{"compound": "InGaZnO4 (amorphous, low density, 5.53 g/cm³)", "system": "In atom (bonded to 6 O; to 5 O without the defect; 3.80 Å from the defect) at interstitial H (charge -1; as H on metal; nearest metals Ga at 1.6 Å, Zn at 1.7 Å, Ga at 3.1 Å, Ga at 3.1 Å and Ga at 3.1 Å)", "method": "r2SCAN meta-GGA", "remark": "not checked against measurements; a learned potential made the glass; usually not the lowest form at this charge; without the cell's charged background, about 0.2 eV higher per unit of positive charge; with the core hole its sign may differ", "initial-state ΔBE(In 1s) vs. the In mean in the defect-free film [eV]": -0.18, "defect-induced initial-state shift in the In 1s binding energy of the same atom [eV]": 0.12}
{"compound": "amorphous In-Ga oxide (In:Ga = 3:1)", "system": "In atom (bonded to 5 O; 3.90 Å from the defect) at an O vacancy holding two H (charge 0; as two H on metals; the missing O was bonded to 1 In and 2 Ga; nearest metals Ga at 1.8 Å, In at 2.2 Å, Ga at 2.5 Å, Ga at 2.9 Å and Ga at 3.5 Å)", "method": "r2SCAN meta-GGA", "remark": "not checked against measurements; a learned potential made the glass; with the core hole its sign may differ", "initial-state ΔBE(In 1s) vs. the In mean in the defect-free film [eV]": 0.18, "defect-induced initial-state shift in the In 1s binding energy of the same atom [eV]": 0.22}
{"compound": "amorphous In-Ga-Zn-O (In:Ga:Zn = 3:2:1)", "system": "In atom (bonded to 5 O; 3.05 Å from the defect) at an O vacancy (charge 0; the missing O was bonded to 2 In and 1 Ga; nearest metals In at 1.7 Å, In at 1.8 Å, Ga at 2.4 Å, In at 3.0 Å and Ga at 3.4 Å)", "method": "r2SCAN meta-GGA", "remark": "not checked against measurements; a learned potential made the glass; with the core hole its sign may differ", "initial-state ΔBE(In 1s) vs. the In mean in the defect-free film [eV]": 0.24, "defect-induced initial-state shift in the In 1s binding energy of the same atom [eV]": -0.02}
{"compound": "amorphous In-Ga-Zn-O (In:Ga:Zn = 10:1:1)", "system": "In atom (bonded to 6 O; 2.89 Å from the defect) at interstitial H (charge -1; as a hydroxyl; nearest metals In at 2.4 Å, In at 2.5 Å, In at 2.6 Å, In at 2.9 Å and In at 3.1 Å)", "method": "r2SCAN meta-GGA", "remark": "not checked against measurements; a learned potential made the glass; it may ionize in a larger cell; metals trap two of the electrons, and in HSE06 such forms are almost never as stable as charge +1; without the cell's charged background, about 0.2 eV higher per unit of positive charge; with the core hole its sign may differ", "initial-state ΔBE(In 1s) vs. the In mean in the defect-free film [eV]": 0.28, "defect-induced initial-state shift in the In 1s binding energy of the same atom [eV]": 0.26}
{"compound": "amorphous In-Ga-Zn-O (In:Ga:Zn = 2:3:1)", "system": "In atom (bonded to 6 O; 3.01 Å from the defect) at interstitial H (charge -1; as H on metal; nearest metals Zn at 1.6 Å, Ga at 1.9 Å, Zn at 2.3 Å, Ga at 2.8 Å and Ga at 3.0 Å)", "method": "r2SCAN meta-GGA", "remark": "not checked against measurements; a learned potential made the glass; usually not the lowest form at this charge; without the cell's charged background, about 0.2 eV higher per unit of positive charge; with the core hole its sign may differ", "initial-state ΔBE(In 1s) vs. the In mean in the defect-free film [eV]": -0.22, "defect-induced initial-state shift in the In 1s binding energy of the same atom [eV]": 0.10}
{"compound": "amorphous In-Ga-Zn oxide (In:Ga:Zn = 2:2:1)", "system": "In atom (bonded to 6 O and 1 H; to 6 O without the defect; 2.17 Å from the defect) at interstitial H (charge -1; as H on metal; nearest metals In at 2.0 Å, Ga at 2.1 Å, In at 2.2 Å, Ga at 2.6 Å and Ga at 3.0 Å)", "method": "r2SCAN meta-GGA", "remark": "not checked against measurements; a learned potential made the glass; usually not the lowest form at this charge; without the cell's charged background, about 0.2 eV higher per unit of positive charge; with the core hole its sign may differ", "initial-state ΔBE(In 1s) vs. the In mean in the defect-free film [eV]": -0.25, "defect-induced initial-state shift in the In 1s binding energy of the same atom [eV]": 0.00}
{"compound": "In-Zn-O in the amorphous phase (In:Zn at. ratio 1:3)", "system": "In atom (bonded to 4 O; to 5 O without the defect; 2.28 Å from the defect) at an O vacancy (charge 0; the missing O was bonded to 2 In and 1 Zn; nearest metals Zn at 1.6 Å, In at 1.9 Å, In at 2.3 Å, Zn at 2.7 Å and Zn at 3.1 Å)", "method": "r2SCAN meta-GGA", "remark": "not checked against measurements; a learned potential made the glass; it may ionize in a larger cell; with the core hole its sign may differ", "initial-state ΔBE(In 1s) vs. the In mean in the defect-free film [eV]": 0.28, "defect-induced initial-state shift in the In 1s binding energy of the same atom [eV]": 0.59}
{"compound": "amorphous In-Ga-Zn-O (In:Ga:Zn = 4:2:3)", "system": "In atom (bonded to 5 O; 4.00 Å from the defect) at an O vacancy (charge 0; the missing O was bonded to 1 In, 1 Ga and 2 Zn; nearest metals Ga at 1.7 Å, Zn at 1.9 Å, Zn at 2.0 Å, In at 2.9 Å and Ga at 3.2 Å)", "method": "r2SCAN meta-GGA", "remark": "not checked against measurements; a learned potential made the glass; with the core hole its sign may differ", "initial-state ΔBE(In 1s) vs. the In mean in the defect-free film [eV]": 0.23, "defect-induced initial-state shift in the In 1s binding energy of the same atom [eV]": 0.06}
{"compound": "amorphous In-Ga-Zn-O (In:Ga:Zn = 2:1:1)", "system": "In atom (bonded to 6 O; 3.67 Å from the defect) at an O vacancy holding one H (charge +1; as H on metal; the missing O was bonded to 2 In, 1 Ga and 1 Zn; nearest metals In at 2.1 Å, Zn at 2.2 Å, In at 2.2 Å, Ga at 2.5 Å and Zn at 3.0 Å)", "method": "r2SCAN meta-GGA", "remark": "not checked against measurements; a learned potential made the glass; without the cell's charged background, about 0.2 eV higher per unit of positive charge; with the core hole its sign may differ", "initial-state ΔBE(In 1s) vs. the In mean in the defect-free film [eV]": -0.12, "defect-induced initial-state shift in the In 1s binding energy of the same atom [eV]": -0.03}
{"compound": "amorphous In-Ga-Zn-O (In:Ga:Zn = 3:1:1)", "system": "In atom (bonded to 5 O; 3.74 Å from the defect) at an O vacancy holding one H (charge -1; as H on metal; the missing O was bonded to 2 In and 2 Zn; nearest metals Ga at 1.6 Å, In at 1.6 Å, Zn at 2.1 Å, Ga at 3.2 Å and Zn at 3.4 Å)", "method": "r2SCAN meta-GGA", "remark": "not checked against measurements; a learned potential made the glass; it may ionize in a larger cell; metals trap two of the electrons, and in HSE06 such forms are almost never as stable as charge +1; without the cell's charged background, about 0.2 eV higher per unit of positive charge; with the core hole its sign may differ", "initial-state ΔBE(In 1s) vs. the In mean in the defect-free film [eV]": -0.18, "defect-induced initial-state shift in the In 1s binding energy of the same atom [eV]": -0.02}
{"compound": "In-Zn-O in the amorphous phase (In:Zn at. ratio 1:2)", "system": "In atom (bonded to 6 O; 3.40 Å from the defect) at an O vacancy holding two H (charge 0; as two H on metals; the missing O was bonded to 4 In; nearest metals In at 2.3 Å, In at 2.6 Å, In at 2.6 Å, In at 2.8 Å and Zn at 3.0 Å)", "method": "r2SCAN meta-GGA", "remark": "not checked against measurements; a learned potential made the glass; with the core hole its sign may differ", "initial-state ΔBE(In 1s) vs. the In mean in the defect-free film [eV]": -0.17, "defect-induced initial-state shift in the In 1s binding energy of the same atom [eV]": -0.16}
{"compound": "amorphous In-Ga-Zn oxide (In:Ga:Zn = 5:1:3)", "system": "In atom (neighbours O at 2.06, 2.09, 2.12, 2.19 and 2.32 Å; nearest metal In at 3.06 Å; 2.27 Å from the defect) at an O vacancy (charge +2; the missing O was bonded to 3 In; nearest metals In at 2.3 Å, In at 2.6 Å, In at 2.6 Å, Zn at 2.9 Å and In at 2.9 Å)", "method": "r2SCAN meta-GGA", "remark": "not checked against measurements; a learned potential made the glass; without the cell's charged background, about 0.2 eV higher per unit of positive charge; with the core hole its sign may differ", "initial-state ΔBE(In 1s) vs. the In mean in the defect-free film [eV]": 0.28, "defect-induced initial-state shift in the In 1s binding energy of the same atom [eV]": 0.46}